Computed values

r2SCAN on r2SCAN+rVV10 geometries run on bare Ge(100), with buckled dimers (p(2×2)), surface Ge atom (bonded to 2 Ge, and to N of the adsorbate; 0.2 Å above the adsorbate-free surface's top heavy atom) beside reacted NH (inserted into a surface Ge-Ge bond), coverage 0.78 per nm² (remark: other products may be lower) finished: Bader atomic charge q(Ge) in the electronic ground state = 0.56 e, Q_Bader of Ge (final state, incl. core-hole charge) = 0.48 e